First-principles data

Compound & Space group & Functional & Remark & ΔE$_f$ [eV per atom] \\
\hline
HfZr$_2$Ti$_3$Nb$_3$Ga$_3$ & Cmm2, orthorhombic & rVV10 & doubtful: it includes the strain energy of another functional's geometry & -0.22 \\
MoVSe$_4$ & P$\bar{6}$m2, hexagonal & vdW-DF-C09 & - & -0.70 \\